According to ωB97X-D3(BJ), the formation of [RhH(acac)Br] from [Rh(acac)] and HBr by gas-phase oxidative addition (acac: acetylacetonate) has a Hirshfeld charge on Rh in the product of 0.44 e. According to r2SCAN, an O atom (bonded to 1 Ga and 2 Zn; 2.87 Å from the defect) at two interstitial H from a split H2 (charge 0; as one H on metal and a hydroxyl; the metals nearest to either H are Zn at 1.6 Å, In at 2.7 Å, In at 2.8 Å, Zn at 2.8 Å and In at 3.1 Å) in amorphous mixed oxide of indium, gallium and zinc in the atomic proportions 2:1:2 (remark: not checked against measurements; a learned potential made the glass; with the core hole its sign may differ) has an initial-state O 1s core-level binding energy shift relative to the O average in the defect-free film of -0.04 eV and an initial-state oxygen 1s core-electron binding energy minus that of the same atom without the defect of -0.08 eV. According to optB88-vdW, hexagonal WS2 (space group P63/mmc) (2H polytype, in tension along [10-10], other stresses relaxed) has a true stress at 30% elongation of 25.8 GPa. At the HSE06 level, interstitial C near the polar-face SiO2/4H-SiC interfaces, model 3 (5.0 Å into the amorphous SiO2 from interface 2, the C face, (000-1), of 4H-SiC against SiO2, bonded to 1 O + 1 Si at charge +2, bonded to 1 O + 2 Si at charge -2) (remark: one site in one model; the defect moves or rebonds away from this site) shows a total spin moment in charge state -2 of 0.00 Bohr magnetons, a C–O bond length, the shortest bond of the C atom, in charge state -2 of 1.480 Å and an IAO-based partial atomic charge on C at total charge -2 of -0.84 e. At the r2SCAN level, a Zn atom (bonded to 4 O; 3.57 Å from the defect) at an O vacancy (charge 0; the missing O was bonded to 3 Ga; nearest metals Ga at 1.4 Å, Ga at 1.6 Å, Ga at 2.0 Å, Zn at 3.4 Å and Ga at 3.5 Å) in amorphous gallium zinc oxide with an atomic Ga:Zn ratio of 2:1 (remark: not checked against measurements; a learned potential made the glass; with the core hole its sign may differ) shows an initial-state Zn 1s core-level binding energy shift relative to the Zn average in the defect-free film of 0.41 eV and an initial-state zinc 1s core-electron binding energy minus that of the same atom without the defect of 0.02 eV. At the HISS level, interstitial H in amorphous In-Nb oxide (In:Nb = 5:1) (remark: a learned potential made the glass; not checked against measurements; only 4 of 12 sites gave a value; in r2SCAN it would probably ionise first at some sites) shows a standard deviation among sites of the lowest single-hop barrier for hydrogen hopping from a metal to a hydroxyl, charge state -1 of 0.27 eV. At the HSE06 level, the complex formed by the H interstitial and the H interstitial in zircon-type ZrSiO4 (charge +1, spin 1/2, about C1 symmetry, nucleus: O with 1 H at 0.99 Å, 1 Si at 1.69 Å and 2 Zr at 2.30 to 2.59 Å, 2.3 Å from the atom with the most spin) (remark: this charge is never the stable one) shows a ¹⁷O Fermi contact term of 6.38 MHz, an anisotropic part b of the ¹⁷O hyperfine interaction (A∥ = a_iso + 2b) of -1.06 MHz, a quadrupolar coupling constant χ of oxygen-17 of -5.74 MHz, an asymmetry parameter of the electric-field-gradient (EFG) tensor of 0.78, a net unpaired spin inside the atomic Voronoi polyhedron of 0.031 electrons and a local s-channel spin population (PAW-sphere projection) of -0.001 electrons. At the PBEsol level, the non-polar Pbcn phase of HfO2 with 6.25% of the cations replaced by Pr and 1.56% of the O sites vacant for charge compensation (stress-free, one quasi-random Hf30Pr2O63 cell) (remark: not checked against measurements) shows a relative energy (polar Pca2_1 phase = 0) of 76.6 meV per formula unit.